{"compound": "rhombohedral ordered Cd0.5Hg0.5S0.5Se0.5", "space_group": "R3m", "system": "point defect Cu_Cd, dopant: Cu, 14.3%", "method": "PBEsol", "calculated gap between filled and empty levels [eV]": 0.000}
{"compound": "monoclinic ordered Sn0.2Ge0.8S0.2Te0.8", "space_group": "Cm", "system": "point defect Va_Te (q = 0) (site 1 of 4), simulation box of 30 atoms", "method": "PBE0", "calculated gap between filled and empty levels [eV]": 0.667}
{"compound": "rhombohedral ordered Sn0.25Si0.75", "space_group": "R3m", "system": "point defect Sb_Si (next to 3 Si and 1 Sn), on 1 of 21 sublattice sites", "method": "RPBE", "calculated gap between filled and empty levels [eV]": 0.000}
{"compound": "trigonal ordered In0.5Ga0.5Sb", "space_group": "P3m1", "system": "point defect Sn_Sb (next to 1 Ga and 3 In), dopant: Sn, 5.56%", "method": "PBE", "calculated gap between filled and empty levels [eV]": 0.000}